- W3Mo (space group #225), V_{W}⁰ center, 8c site (0.25, 0.25, 0.25), under W-rich conditions: r2SCAN unrelaxed E_form 3.50 eV, change in total magnetization 0.0 μ_B
- alpha-Mg3Bi2 (space group #164), V_{Bi}⁰ center, Bi-rich regime: r²SCAN+rVV10 unrelaxed E_form 2.63 eV
- pyrochlore Y2Ti2O7 (space group #227), V_{O}⁰ center, Wyckoff position 48f (0.42, 0.12, 0.12), in the O-rich limit: r2SCAN unrelaxed E_form 6.33 eV, change in total magnetization 0.0 μ_B
- FeNiP (space group #189), V_{Fe}⁰ center, Fe-rich regime: r2SCAN unrelaxed E_form 0.19 eV, change in total magnetization 2.4 μ_B